Computed values

Within r2SCAN, Zn substituting for Rh at the Σ3 (112)[1-10] symmetric tilt grain boundary in CsCl-type RhAl (substituting on the most compressed Rh site, one solute atom per 0.87 nm²) (remark: not checked against measurements) is found to have an E_seg vs. substitutional solute in bulk RhAl (E_seg < 0: segregation favored) of -0.13 eV.